formula  system  method  remark  result
splitting of chemisorbed CH3CH(CH3)N into adsorbed CH3C(CH3)N and a hydrogen adatom on Al-terminated NiAl(100)  -  harmonic transition-state theory on rev-vdW-DF2  this method missed its lab check on barriers  log10(k_1/s⁻¹), forward step, T = 200 °C 12.0; log10(k_1/s⁻¹), forward step, T = 300 °C 12.1; log10(k_1/s⁻¹), forward step, T = 400 °C 12.2; common logarithm of the rate constant of the back reaction in s⁻¹ per site, at 300 °C and unit coverages 6.4
the reaction Ir(Me-amd)(CO)2* → Ir(CO)2* + Me-amd* on Ir(111) precovered with 5.0 C2H5 per nm²  1.61 nm² cell, Me-amd: N,N'-dimethylacetamidinate  harmonic transition-state theory on r²SCAN+rVV10//rev-vdW-DF2  the same calculation in rev-vdW-DF2 missed its lab check on clean surfaces' barriers; the barrier may be far too high, as the path may not begin at the reactant's lowest pose; the saddle has no imaginary mode on a rigid slab; the saddle is mainly another motion than the bond's breaking; may be too fast, as any rise to the separated fragments isn't counted  log10(k_1/s⁻¹), forward step, T = 200 °C -3.3; log10(k_1/s⁻¹), forward step, T = 300 °C -0.7; log10(k_1/s⁻¹), forward step, T = 400 °C 1.1; log10 of the probability of reaction per impinging gas molecule at 300 °C, provided the layer does not block it -5.4
the reaction Mo(acac)3* → Mo(acac)2* + acac* on Mo(110) precovered with 4.6 CH3 per nm²  1.75 nm² cell, acac: acetylacetonate  harmonic transition-state theory on r²SCAN+rVV10//rev-vdW-DF2  the same calculation in rev-vdW-DF2 missed its lab check on clean surfaces' barriers; may be too fast, as any rise to the separated fragments isn't counted  log10(k_1/s⁻¹), forward step, T = 200 °C -3.2; log10(k_1/s⁻¹), forward step, T = 300 °C -0.4; log10(k_1/s⁻¹), forward step, T = 400 °C 1.6
the reaction SiCl* → Cl* + Si* on Ru/Si-terminated CsCl-type RuSi(110) precovered with 6.2 P per nm²  0.97 nm² cell  harmonic transition-state theory on optB88-vdW//rev-vdW-DF2  the same calculation in rev-vdW-DF2 missed its lab check on clean surfaces' barriers; the barrier may be too high, as the path starts above the reactants' lowest state; the surface itself rearranges  log10(k_1/s⁻¹), forward step, T = 200 °C 7.0; log10(k_1/s⁻¹), forward step, T = 300 °C 8.1; log10(k_1/s⁻¹), forward step, T = 400 °C 8.8
reaction Ru(Me-amd)2(CO)2* → Ru(CH3NC(CH3)NCH2)(Me-amd)(CO)2* + H* on Al-terminated RuAl(100) precovered with 1.9 CH3CH(CH2)CH3 per nm²  1.61 nm² cell, Me-amd: N,N'-dimethylacetamidinate  harmonic transition-state theory on r²SCAN+rVV10//rev-vdW-DF2  the same calculation in rev-vdW-DF2 missed its lab check on clean surfaces' barriers; may be too fast, as any rise to the separated fragments isn't counted  log10(k_1/s⁻¹), forward step, T = 200 °C 1.0; log10(k_1/s⁻¹), forward step, T = 300 °C 3.0; log10(k_1/s⁻¹), forward step, T = 400 °C 4.4
reaction Ni(CH2CHCH2)(Cp)* → Ni(CH2CCH2)(Cp)* + H* on Ni-terminated δ-Ni2Si(100) (axes b < a < c) precovered with 3.8 Cl per nm²  1.05 nm² of surface per periodic cell  harmonic transition-state theory on RPBE//rev-vdW-DF2  the layer rearranges into a higher form than its reference, and a lower one may exist; may be too fast, as any rise to the separated fragments isn't counted; the reactant is unbound in this method, so this means little  log10(k_1/s⁻¹), forward step, T = 200 °C 0.6; log10(k_1/s⁻¹), forward step, T = 300 °C 2.8; log10(k_1/s⁻¹), forward step, T = 400 °C 4.4
splitting of surface-bound MoF5 into adsorbed MoF4 and one fluorine adatom on the silicon-terminated (110) face of Mo3Si precovered with 5.2 iodine atoms per square nanometer  1.35 nm² of surface per periodic cell  harmonic transition-state theory on RPBE//rev-vdW-DF2  may be too fast, as any rise to the separated fragments isn't counted  log10(k_1/s⁻¹), forward step, T = 200 °C 8.7; log10(k_1/s⁻¹), forward step, T = 300 °C 9.5; log10(k_1/s⁻¹), forward step, T = 400 °C 10.0; log10 of the probability of reaction per impinging gas molecule at 300 °C, provided the layer does not block it -9.7
Cu(111) step in which adsorbed Al(Me-amd)(CH3) loses CH3, with Al(Me-amd) and CH3 both staying adsorbed  Me-amd: N,N'-dimethylacetamidinate  harmonic transition-state theory on optB88-vdW//rev-vdW-DF2  the same calculation in rev-vdW-DF2 missed its lab check on barriers  log10(k_1/s⁻¹), forward step, T = 200 °C 2.5; log10(k_1/s⁻¹), forward step, T = 300 °C 4.3; log10(k_1/s⁻¹), forward step, T = 400 °C 5.6; common logarithm of the rate constant of the back reaction in s⁻¹ per site, at 300 °C and unit coverages 11.2
elementary step HCOOH* ⟶ HCOO* + H* on a Ru(10-15) surface precovered with 2,3-dimethylbutadiene at 1.2 nm⁻²  1.69 nm² cell, dmbd: 2,3-dimethylbutadiene  harmonic transition-state theory on RPBE//rev-vdW-DF2  an adsorbed state may be short-lived  log10(k_1/s⁻¹), forward step, T = 200 °C 12.3; log10(k_1/s⁻¹), forward step, T = 300 °C 12.6; log10(k_1/s⁻¹), forward step, T = 400 °C 12.8
reaction Cu(hfac)* → Cu(CF3C(O)CC(CF3)O)* + H* on Al/Cu-terminated η2-CuAl(001) (axes b < c < a)  hfac: hexafluoroacetylacetonate  harmonic transition-state theory on r²SCAN+rVV10//rev-vdW-DF2  the same calculation in rev-vdW-DF2 missed its lab check on barriers; the barrier may be too low, as DFT didn't follow the whole path; a much lower path may exist  log10(k_1/s⁻¹), forward step, T = 200 °C -4.7; log10(k_1/s⁻¹), forward step, T = 300 °C -1.4; log10(k_1/s⁻¹), forward step, T = 400 °C 0.9; common logarithm of the rate constant of the back reaction in s⁻¹ per site, at 300 °C and unit coverages 7.6
AlH(CH3)2* → Al(CH3)2* + H* step on Al/Sc-terminated Al3Sc(111) carrying 2.5 preadsorbed N,N'-dimethylacetamidinate (Me-amd) ligands per nm²  2.03 nm² cell, Me-amd: N,N'-dimethylacetamidinate  harmonic transition-state theory on RPBE//rev-vdW-DF2  the reactant is unbound in this method, so this means little  log10(k_1/s⁻¹), forward step, T = 200 °C 12.5; log10(k_1/s⁻¹), forward step, T = 300 °C 12.6; log10(k_1/s⁻¹), forward step, T = 400 °C 12.7
reaction MoF5* + SiI3* → MoF4* + SiFI3* on Si-terminated hexagonal MoSi2(10-11)  -  harmonic transition-state theory on RPBE//rev-vdW-DF2  the surface itself rearranges; an adsorbate has partly split; the path's real top is probably higher; only an estimate, as no saddle converged  log10 of the forward rate coefficient in s⁻¹ per surface site at 200 °C, for unit coverages of the reactants -0.5; log10 of the forward rate coefficient in s⁻¹ per surface site at 300 °C, for unit coverages of the reactants 2.0; log10 of the forward rate coefficient in s⁻¹ per surface site at 400 °C, for unit coverages of the reactants 3.8
the reaction HfHCp(NH)Cl* → HfCp(NH)Cl* + H* on Hf/N-terminated HfN(100)  -  harmonic transition-state theory on r²SCAN+rVV10//rev-vdW-DF2  the same calculation in rev-vdW-DF2 missed its lab check on barriers  log10(k_1/s⁻¹), forward step, T = 200 °C 5.5; log10(k_1/s⁻¹), forward step, T = 300 °C 6.8; log10(k_1/s⁻¹), forward step, T = 400 °C 7.8; common logarithm of the rate constant of the back reaction in s⁻¹ per site, at 300 °C and unit coverages 10.1
SiBr2CH3* → CH3* + SiBr2* on W(110)  -  harmonic transition-state theory on optB88-vdW//rev-vdW-DF2  the same calculation in rev-vdW-DF2 missed its lab check on barriers; the barrier may be far too high, as the path may not begin at the reactant's lowest pose; only an estimate, as no saddle converged; a reactant or product has no intact minimum; further bonds break past the saddle  log10(k_1/s⁻¹), forward step, T = 200 °C -4.1; log10(k_1/s⁻¹), forward step, T = 300 °C -1.1; log10(k_1/s⁻¹), forward step, T = 400 °C 1.0
the reaction Co(iPr-amd)2* → Co(iPr-amd)* + iPr-amd* on Si-terminated CoSi2(111) precovered with 2.0 N(CH3)2 per nm²  1.49 nm² cell, iPr-amd: N,N'-diisopropylacetamidinate  harmonic transition-state theory on rev-vdW-DF2  this method missed its lab check on clean surfaces' barriers; a lower path may have been missed; only an estimate, as no saddle converged; may be too fast, as any rise to the separated fragments isn't counted  log10(k_1/s⁻¹), forward step, T = 200 °C 3.0; log10(k_1/s⁻¹), forward step, T = 300 °C 4.2; log10(k_1/s⁻¹), forward step, T = 400 °C 5.1; log10 of the probability of reaction per impinging gas molecule at 300 °C, provided the layer does not block it -3.9
reaction Rh(acac)(cod)* → Rh(cod)* + acac* on Rh(111) precovered with 2.5 CH3 per nm²  1.57 nm² cell, acac: acetylacetonate, cod: 1,5-cyclooctadiene  harmonic transition-state theory on RPBE//rev-vdW-DF2  the layer rearranges into a higher form than its reference, and a lower one may exist; the search may have missed a lower arrangement of the layer; DFT didn't follow the whole path; may be too fast, as any rise to the separated fragments isn't counted; the reactant is unbound in this method, so this means little  log10(k_1/s⁻¹), forward step, T = 200 °C 8.6; log10(k_1/s⁻¹), forward step, T = 300 °C 9.5; log10(k_1/s⁻¹), forward step, T = 400 °C 10.1
elementary step WCl* → W* + Cl* over the silicon-terminated (112) facet of tetragonal WSi2 with iodine preadsorbed at 4.8 atoms nm⁻²  1.24 nm² of surface per periodic cell  harmonic transition-state theory on rev-vdW-DF2  this method missed its lab check on clean surfaces' barriers; the saddle has no imaginary mode on a rigid slab; the surface itself rearranges; the layer rearranges into a higher form than its reference, and a lower one may exist  log10(k_1/s⁻¹), forward step, T = 200 °C 8.1; log10(k_1/s⁻¹), forward step, T = 300 °C 8.8; log10(k_1/s⁻¹), forward step, T = 400 °C 9.4
the reaction Hf(CH3O)(MeCp)2(CH2)* → Hf(CH3O)(MeCp)2* + CH2* on Si-terminated HfSi(210) (axes b < c < a)  -  harmonic transition-state theory on optB88-vdW//rev-vdW-DF2  the same calculation in rev-vdW-DF2 missed its lab check on barriers  log10(k_1/s⁻¹), forward step, T = 200 °C 1.3; log10(k_1/s⁻¹), forward step, T = 300 °C 3.4; log10(k_1/s⁻¹), forward step, T = 400 °C 4.9; common logarithm of the rate constant of the back reaction in s⁻¹ per site, at 300 °C and unit coverages 2.3
reaction of adsorbed 1-dimethylamino-2-propoxide with H2O2* to form adsorbed 1-dimethylamino-2-propanol and OOH* on Ni(111)  Hdmap: 1-dimethylamino-2-propanol, dmap: 1-dimethylamino-2-propoxide  harmonic transition-state theory on rev-vdW-DF2  this method missed its lab check on barriers; close to its periodic image, so may depend on the cell's size; no saddle was found on the path; a reactant or product has no intact minimum; further bonds break past the saddle  log10 of the forward rate coefficient in s⁻¹ per surface site at 200 °C, for unit coverages of the reactants 10.2; log10 of the forward rate coefficient in s⁻¹ per surface site at 300 °C, for unit coverages of the reactants 10.7; log10 of the forward rate coefficient in s⁻¹ per surface site at 400 °C, for unit coverages of the reactants 11.0
reaction Zr(CH3)2Cp2* + H* → Zr(CH3)2(Cp)* + CpH* on Si-terminated ZrSi2(021) (axes c < a < b)  -  harmonic transition-state theory on r²SCAN+rVV10//rev-vdW-DF2  the same calculation in rev-vdW-DF2 missed its lab check on barriers; the saddle is only one stage's, and another may be higher; a much lower path may exist; DFT didn't follow the whole path  log10 of the forward rate coefficient in s⁻¹ per surface site at 200 °C, for unit coverages of the reactants -14.2; log10 of the forward rate coefficient in s⁻¹ per surface site at 300 °C, for unit coverages of the reactants -9.4; log10 of the forward rate coefficient in s⁻¹ per surface site at 400 °C, for unit coverages of the reactants -6.0; common logarithm of the rate constant of the back reaction in s⁻¹ per site, at 300 °C and unit coverages -11.5
surface reaction MoBr2* + H* → MoBr* + HBr* on the Si-terminated Mo5Si3(110) surface  -  harmonic transition-state theory on optB88-vdW//rev-vdW-DF2  the same calculation in rev-vdW-DF2 missed its lab check on barriers; no saddle, and the path may rise further  log10 of the forward rate coefficient in s⁻¹ per surface site at 200 °C, for unit coverages of the reactants -11.5; log10 of the forward rate coefficient in s⁻¹ per surface site at 300 °C, for unit coverages of the reactants -6.9; log10 of the forward rate coefficient in s⁻¹ per surface site at 400 °C, for unit coverages of the reactants -3.6; common logarithm of the rate constant of the back reaction in s⁻¹ per site, at 300 °C and unit coverages 13.1
reaction Cu(CH3CH(CH2)CH3)* + H* → Cu* + CH3CH(CH3)CH3* on Al/Cu-terminated θ-CuAl2(101)  -  harmonic transition-state theory on r²SCAN+rVV10//rev-vdW-DF2  the same calculation in rev-vdW-DF2 missed its lab check on barriers; a bond is so stretched that an adsorbate may be little more than its pieces; the barrier may be far too high, as the path may not begin at the reactant's lowest pose; the path may not begin at the reactant's pose  log10 of the forward rate coefficient in s⁻¹ per surface site at 200 °C, for unit coverages of the reactants 0.4; log10 of the forward rate coefficient in s⁻¹ per surface site at 300 °C, for unit coverages of the reactants 2.7; log10 of the forward rate coefficient in s⁻¹ per surface site at 400 °C, for unit coverages of the reactants 4.2
the reaction Al(Me-amd)I2* → Al(Me-amd)I* + I* on Al/Ir-terminated IrAl(110)  Me-amd: N,N'-dimethylacetamidinate  harmonic transition-state theory on r²SCAN+rVV10//rev-vdW-DF2  the same calculation in rev-vdW-DF2 missed its lab check on barriers; an adsorbate has partly split; the barrier may be too low, as DFT didn't follow the whole path  log10(k_1/s⁻¹), forward step, T = 200 °C 11.9; log10(k_1/s⁻¹), forward step, T = 300 °C 12.1; log10(k_1/s⁻¹), forward step, T = 400 °C 12.2
decomposition of chemisorbed or physisorbed SiH2F2 to surface-bound SiH2F and F on Si/Ti-terminated Ti5Si3(0001)  -  harmonic transition-state theory on r²SCAN+rVV10//rev-vdW-DF2  the same calculation in rev-vdW-DF2 missed its lab check on barriers; run without spin, with rev-vdW-DF2's change with spin added; the program warned about an electronic state; the barrier may be too low, as DFT didn't follow the whole path  log10(k_1/s⁻¹), forward step, T = 200 °C 9.6; log10(k_1/s⁻¹), forward step, T = 300 °C 10.2; log10(k_1/s⁻¹), forward step, T = 400 °C 10.7; common logarithm of the rate constant of the back reaction in s⁻¹ per site, at 300 °C and unit coverages 1.0; log10 of the reaction probability per gas-surface collision at 300 °C 0.0